First-principles data

HgCd2S2Se in I-4m2, Te substitutional on S (Te_S), 1-in-10 replacement by r2SCAN → unit-cell parameter a 4.266 angstrom, c 18.04 angstrom, average of the 4 shortest interatomic distances from the doping site 2.796 angstrom, change in average atomic volume 2.120 %
ZnSrOTe(100) surface in Cmc2_1, film thickness 6.4 Å by HISS (remark: doubtful: it includes the strain energy of another functional's geometry) → surface energy per unit area 0.44 J/m2
HfRhCuZn in F-43m by MACE-MPA-0 (machine-learned potential) → heat of formation -0.44 eV per atom
InPt2Y, (010) thin film, ~9 Å thick, indexed on the ordered crystal's axes by PBEsol → unit-cell parameter a 5.615 angstrom, lattice constant b 6.838 angstrom, average nearest-neighbor distance ⟨dNN⟩ 2.768 angstrom, thickness t measured between outermost atomic centres 6.824 angstrom
Y3MgSr3S8 in R-3m, neutral C interstitial defect (C_i), 30-atom supercell, elemental reference states by r2SCAN+D3(BJ)-ATM (remark: doubtful: it includes the strain energy of another functional's geometry) → energy of formation 3.38 eV
Al4NiY2Si2 in I4/mmm, neutral Y vacancy (V_Y), simulation box of 36 atoms by optB86b-vdW → DOS within ~0.4 eV of EF 0.336 states/eV per atom
InGeTe3, 2D sheet by TM → electron affinity 4.22 eV
SnAu2Gd2(100) surface in P4/mbm, film thickness 3.9 Å by PBEsol (remark: doubtful) → DOS within ~0.2 eV of EF 1.550 states/eV per atom
MgPd2Zn in P4/mmm by HSE06 → V/N 14.9 Å^3/atom
2H-NiBaO3 in P6_3/mmc, Ge substitutional on Ni (Ge_Ni), 1-in-6 replacement by DD-r2SCANH → calculated widest gap in the density of states around EF 3.628 eV, calculated energy gap between occupied and unoccupied states 3.628 eV
CdMgSeTe in Cc by LDA (remark: doubtful: it includes the strain energy of another functional's geometry) → heat of formation -0.71 eV per atom
AlPt2Y(11-20) surface in R-3m, film thickness 6.5 Å by PBEsol → work function Φ 4.10 eV
AgRhGeS4 in Imma by HSE06 → calculated widest gap in the density of states around EF 1.568 eV, calculated energy gap between occupied and unoccupied states 1.568 eV
Ag2SnSe3, (010) film, about 13 Å thick ({110} on the underlying cubic axes), with S for the outermost Se by BEEF-vdW → work function Φ 5.34 eV
Pt2Rh2Ti3 in C2/m, Zn substitutional on Pt (Zn_Pt), 1-in-8 replacement by r2SCAN → DOS within ~0.4 eV of EF 0.766 states/eV per atom
TiHfGe in P-62m by PBEsol → heat of formation -0.76 eV per atom
NiPdF6(11-20) surface in R-3, film thickness 9.8 Å by HSE06 → electron affinity 7.09 eV
Heusler InNi2Sc, Nb substitutional on Sc (Nb_Sc), 12.5% Nb doping by r2SCAN → DOS within ~0.4 eV of EF 0.661 states/eV per atom
TaO2(010) surface in P2_1/c, film thickness 9.6 Å by PBEsol → surface energy per unit area 1.25 J/m2
Ge3C2 in I-4m2, neutral Ge vacancy (site 1 of 4), 50-atom cell by PBEsol → DOS within ~0.4 eV of EF 0.174 states/eV per atom
Zn8Hf3Sc in P3m1, neutral Zn vacancy (V_Zn) (site 2 of 4), simulation box of 36 atoms by SOGGA → DOS within ~0.4 eV of EF 0.897 states/eV per atom
Sb3O4Cl in P2/c, neutral Cl vacancy (V_Cl), 32-atom supercell, elemental reference states by HSE06 → energy of formation 3.19 eV
AuPd2La(001) surface in Pmma, film thickness 13.7 Å by r2SCAN → work function Φ 3.84 eV
Ba3O(110) surface in Cmme, film thickness 6.0 Å by PBEsol → work function Φ 2.23 eV
Al5P4Sb in I-4, neutral P interstitial, 40-atom cell by rMS-RPBEl → M_tot per cell 1 μB, largest single-site spin moment (m_max) 0.252 μB
Bi2Mn2Ra in I4/mmm, neutral Ra vacancy (V_Ra), simulation box of 25 atoms by PBEsol → mean outward NN displacement Δr around the defect -0.036 angstrom, displacement d_max of the most displaced host atom 0.093 angstrom
InPd2 in C2/m, neutral B interstitial defect (B_i), simulation box of 36 atoms by PBEsol → DOS within ~0.4 eV of EF 0.343 states/eV per atom
InPd2Sb(001) surface in P2_1/c, film thickness 6.1 Å by PBEsol → calculated energy band gap 0.00 eV
Cr2Ag2SiS6 in C2/m, P substitutional on S (P_S) (3-fold site), 1-in-18 replacement by WC (remark: not the ground state) → M_tot per cell 17 μB, largest single-site spin moment (m_max) 2.817 μB
Ir2WV in P4/mmm by r2SCAN → unit-cell parameter a 3.875 angstrom, c 3.805 angstrom
NiTiGe in P4/nmm, Nb substitutional on Ti (Nb_Ti), 1-in-8 replacement by r2SCAN+rVV10 → DOS within ~0.4 eV of EF 0.554 states/eV per atom
Sn6AuPd8(11-20) surface in R-3, film thickness 7.8 Å by PBEsol → work function Φ 4.52 eV